Simulation summary

[CCSD(T)//ωB97X-D3(BJ)] the gas-phase dissociative electron attachment e⁻ + SiCl2(OH) → SiCl2 + OH⁻ (remark: not checked against measurements): thermochemical threshold at 0 K = 1.77 eV
[r2SCAN-D4//ωB97X-D3(BJ)] the gas-phase dissociative ionization e⁻ + Al(OH2) → Al⁺ + H2O + 2 e⁻ (remark: not checked against measurements; a structure keeps a stray imaginary mode; the neutral has a lower form): thermochemical threshold at 0 K = 6.52 eV
[r2SCAN-D4//ωB97X-D3(BJ)] the gas-phase dissociative electron attachment e⁻ + GaH(OMe) → GaH + OCH3⁻ (remark: not checked against measurements): thermochemical threshold at 0 K = 1.02 eV
[CCSD(T)//ωB97X-D3(BJ)] the gas-phase dissociative ionization e⁻ + TiCl3(SMe) → TiCl3⁺ + SMe + 2 e⁻ (remark: not checked against measurements; some of this molecule's thresholds have a large triples correction): thermochemical threshold at 0 K = 11.73 eV
[B2GP-PLYP-D3(BJ)//ωB97X-D3(BJ)] dissociative attachment of a free electron to IF5 (gas phase, products IF4⁻ and F) (remark: not checked against measurements): thermochemical threshold at 0 K = -1.15 eV
[r2SCAN-D4//ωB97X-D3(BJ)] gas-phase ion-pair formation e⁻ + 4-FC6H4NH2 → C6H5FN⁺ (SMILES [NH]c1ccc(F)cc1) + H⁻ + e⁻, parent molecule: 4-fluoroaniline (remark: not checked against measurements): thermochemical threshold at 0 K = 10.97 eV
[PBE0-D3(BJ)//ωB97X-D3(BJ)] dissociative electron attachment to gas-phase Pt(CO)2(OH2) producing Pt(CO)2⁻ and H2O (remark: not checked against measurements): thermochemical threshold at 0 K = -0.93 eV
[PBE0-D3(BJ)//ωB97X-D3(BJ)] gas-phase dissociative ionization e⁻ + Ta(NtBu)(NEtMe)3 → Ta(NtBu)(NEtMe)2⁺ (rearranged) + NEtMe + 2 e⁻ (remark: not checked against measurements): thermochemical threshold at 0 K = 9.42 eV